Formula, Symmetry, System, Method, Remark, Result
underdense amorphous InGaZnO₄ of density 5.53 g/cm³, -, "O atom (bonded to 1 Ga and 3 Zn; 3.05 Å from the defect) at an O vacancy holding two H (charge +2; as one H on metal and a hydroxyl; the missing O was bonded to 1 In, 1 Ga and 1 Zn; nearest metals Zn at 1.9 Å, In at 2.1 Å, Ga at 2.7 Å, Zn at 3.4 Å and Zn at 3.4 Å)", DFT (r2SCAN), such values missed their lab check; a learned potential made the glass, ¹⁷O quadrupolar coupling constant C_Q -2.58 MHz; asymmetry parameter η of the electric field gradient tensor 0.43
AlNi, Pm3̄m, "free-standing 1.07 nm thick (111) film, thickness 13 atomic layers, two Al-terminated surfaces, plus an ordered top-side F adlayer, areal density 7.1 at./nm²", DFT (r2SCAN), -, vertical distance of fluorine above the slab's uppermost atom 1.64 angstrom; d_min(F_ads–Al) 1.64 angstrom
amorphous In-Zn oxide (In:Zn = 1:2), -, "Zn atom (bonded to 4 O at 1.89 to 2.11 Å), defect-free, quenched sample 2", r2SCAN with semicore states, such values missed their lab check; a learned potential made the glass, ⁶⁷Zn quadrupole coupling C_Q (eQV_zz/h) 28.8 MHz
O-vacancy defect near the interface of an amorphous HfO₂ film on amorphous InGaZnO₄, -, "2.7 Å from interface 1 in a-InGaZnO₄, coordinated by 1 Ga, 1 In and 1 Zn", hybrid DFT (HSE06), one site in one model, total spin moment in charge state 0 0.00 μB; smallest Zn-In spacing across the vacancy for defect charge 0 2.91 angstrom
the gas-phase reaction CH2F2 → CHF2 + H, -, -, PBE0-D3(BJ), not checked against measurements, molar enthalpy of reaction at 298 K 405.1 kJ/mol; entropy of reaction at 298 K and 1 bar 124 J/(mol K)
Wulff shape of tetragonal (P42/nmc) HfO2, -, "indexed on the primitive cell, with water at a chemical potential of -1.0 eV from a free molecule's energy at 0 K, built from the faces (001), (100), (101), (110), (112)", r2SCAN+rVV10, not checked against measurements, area share of the (101) faces 38 %; area share of the (001) faces 3 %; area share of the (110) faces 31 %; area share of the (100) faces 7 %; area share of the (112) faces 22 %
"hydroxylated α-Al2O3(0001), with 5.1 terminal OH and 5.1 bridging OH per nm²", -, "etch step *Al + *OH + HF(g) → *Al-F + H2O(g) (HF turning OH into H2O), 1.37 nm^2 surface supercell", r2SCAN+rVV10, not checked against measurements, "intrinsic barrier from the adsorbed state 0.19 eV; ETS − E_separated reactants -0.73 eV; backward barrier from the adsorbed product state 0.77 eV; effective activation energy Ea,eff (largest uphill climb from any state to a later one, desorption included) 0.97 eV"
gas-phase dissociation SnMe(NH2)3⁻ → SnMe(NH2)2 + NH2⁻, -, -, ωB97M-V//ωB97X-D3(BJ), not checked against measurements; the ion is at best metastable, ΔE_diss(0 K) 2.32 eV
SiI₂ transfer from adsorbed cyclo[CH(SiI₂)CHCHCHCH] to the Si-terminated (011) surface of MnP-type RhSi (indexed with b < a < c) to leave adsorbed Cp, -, -, harmonic transition-state theory on r2SCAN+rVV10//rev-vdW-DF2, the same calculation in rev-vdW-DF2 missed its lab check on barriers, log10 of the forward rate constant in s⁻¹ at 200 °C 1.7; log10 of the forward rate constant in s⁻¹ at 300 °C 3.8; log10 of the forward rate constant in s⁻¹ at 400 °C 5.2; log10 of the reverse reaction rate per site in s⁻¹ at unit coverages and 300 °C 9.2
amorphous In-Zn-O with In:Zn = 1:3, -, "In atom (bonded to 6 O at 2.16 to 2.23 Å), quenched structure 2, no defects", DFT (r2SCAN), "such values missed their lab check, which had only other elements; a learned potential made the glass", C_Q(¹¹⁵In) -114 MHz; asymmetry parameter η of the electric field gradient tensor 0.64
the gas-phase reaction [Sc(OSiMe3)3]2 → 2 Sc(OSiMe3)3, -, -, r2SCAN-D4//PBE0-D3(BJ), not checked against measurements, dissociation enthalpy at 298 K 296.6 kJ/mol
amorphous In-Ga-Zn-O (In:Ga:Zn = 1:4:1), -, "O atom (bonded to 1 In and 2 Ga; 3.53 Å from the defect) at an O vacancy (charge 0; the missing O was bonded to 1 In and 2 Ga; nearest metals Ga at 1.3 Å, Ga at 1.7 Å, In at 2.5 Å, Ga at 3.1 Å and Ga at 3.4 Å)", DFT (r2SCAN), not checked against measurements; a learned potential made the glass; with the core hole its sign may differ, "initial-state ΔBE(O 1s) vs. the O mean in the defect-free film 0.28 eV; initial-state contribution to the O 1s binding energy shift, referenced to the same atom with no defect present 0.14 eV"
polar orthorhombic (Pca21) HfO2 with Ba on 3.12% of the cation sites and Nb on 6.25% of the cation sites, -, "stress-free, one quasi-random Hf29Nb2BaO64 cell, single domain, axis 1 the long one and 3 along the polarization as counted from fluorite", r2SCAN+rVV10, not checked against measurements, C11 371 GPa; C22 392 GPa; C33 369 GPa; C23 130 GPa; C13 108 GPa; C12 147 GPa
the gas-phase dissociative electron attachment e⁻ + BBr2I → BBrI + Br⁻, -, -, r2SCAN-D4//ωB97X-D3(BJ), not checked against measurements, minimum energy thermochemically required for the reaction at 0 K 0.76 eV
"C2H4 adsorbed on Ru(0001), with a full layer of H in fcc hollows", -, "coverage 0.99 per nm², intact", vdW-DF2, not checked against measurements, "adsorption energy, negative when adsorption is favourable -0.19 eV"
"Si(111), with one OH on each top Si atom", -, "etch step (*Si)3Si(OH) + HF(g) → (*Si)3SiF + H2O(g) (HF replacing OH), 1.15 nm^2 surface supercell", RPBE//r2SCAN+rVV10, not checked against measurements, "ΔE_ads before reaction (negative if bound) -0.39 eV; ΔEr from isolated reactants to desorbed products -0.37 eV; reaction energy with products still adsorbed, relative to the separated reactants -0.13 eV; E_des of the gaseous product -0.24 eV"
Cl substituting on the Si site at the (211) twin interface in C11b-type WSi₂, -, A = 0.85 nm² per solute, DFT (PBEsol), not checked against measurements, "segregation energy at the most stable site, relative to a substitutional site in bulk WSi₂ (negative = favorable segregation) -1.65 eV"
bare Mo(110) surface, -, "reaction [C6H17N2Si]* + Mo(PhEt)2 → [C6H17N2Si]Mo(PhEt)* + PhEt (Mo(PhEt)2 = bis(ethylbenzene)molybdenum) at a full inhibitor layer of bis(dimethylamino)dimethylsilane (bound by SiMe2(NMe2)2 → SiC6H17N2* + ½ H2; 2.0 per nm²), in-plane cell area 1.54 nm², pressure of the gas 10 Pa", transition-state theory on optB88-vdW//r2SCAN+rVV10, not checked against measurements; an unconfirmed saddle; with estimated vibrations, "common logarithm of the forward reaction rate coefficient (per second, from the adsorbed state) at 250 °C -9.1"
Br⁺ fragment ion production via e⁻ + GeFBr₃ → GeFBr₂ + Br⁺ + 2e⁻ in the gas phase, -, -, ωB97M-V//ωB97X-D3(BJ), not checked against measurements, minimum energy thermochemically required for the reaction at 0 K 14.78 eV
B20 RuSi, -, Sn replacing Si (Sn_Si), r2SCAN with HSE06 band edges, a further charge may be stable; this method missed its lab check, single stable charge state of the dopant 0.00 e
BCl₃ adsorbate on TiN(111) capped with a saturated NH layer in place of the next N layer, -, "molecular adsorption, coverage 1.08 nm⁻²", r2SCAN+rVV10, an idealized termination, net charge of the adsorbed species by Bader partitioning -0.03 e; adsorbate-induced work function change 2.31 eV
single-layer SnS with the SnS structure, -, "at +4% biaxial strain, uniform polarization reversal at fixed lattice, s is the path length over all atoms", r2SCAN+rVV10, not checked against measurements, metal-atom polar displacement along the armchair axis (s = 0.2 Å) 0.45 angstrom; metal-atom polar displacement along the armchair axis (s = 0.4 Å) 0.33 angstrom; metal-atom polar displacement along the armchair axis (s = 0.61 Å) 0.17 angstrom; metal-atom polar displacement along the armchair axis (s = 0.84 Å) 0.06 angstrom; metal-atom polar displacement along the armchair axis (s = 1.07 Å) 0.00 angstrom
α-cristobalite SiO₂(101) slab bearing 4.9 single silanols (≡Si-OH) per square nanometer of surface, -, "band of the rock of SiH2 bonded to two O (mixed with the bend of OH bonded to Si; one mode per cell) at the reacting site after the step O-SiH3* + H2O → O-SiH2(OH)* + H2 (earlier: SiH3(NiPr2) binds at O-H and loses NiPr2 as HNiPr2), supercell cross-section 1.6 nm²", r2SCAN+rVV10, the product may have lower forms, participation of the named motion in the band 54 %
Pd₅Ti₃, P4/mmm, r2SCAN-relaxed structure, r2SCAN + Boltzmann transport with a constant mean free path, not checked against measurements; the lattice has imaginary phonons at 295 K in one or more functionals, three-axis average of the transverse orbital MR at a field-mean free path product of 100 T nm 2.2 %; three-axis average of the transverse orbital MR at a field-mean free path product of 1000 T nm 54 %; orbital LMR at B × MFP = 100 T nm (mean of three axes) 0.78 %; orbital LMR at B × MFP = 1000 T nm (mean of three axes) 11 %